Computed values

## ZrHfO₄ in I4̄m2, (001)-plane biaxial strain: +3%
GGA-PBE results
mean electronic relative permittivity: 4.249
long-wavelength refractive index (mean over directions): 2.061
birefringence (extraordinary less ordinary index): -0.027

## BaSnCO in P3m1, under an applied pressure of 4 GPa
SevenNet-0 (machine-learned potential) results
volume: 19 Å³ per atom

## C15 ZrZn2 in Fd-3m
r2SCAN meta-GGA results
formation energy: -0.3 eV per atom
measured: formation enthalpy = -148 kJ/mol (298 K)

## Ga2In3AlN6 in Amm2
PET-MAD-S 1.6 (machine-learned potential) results
formation energy: -0.2 eV per atom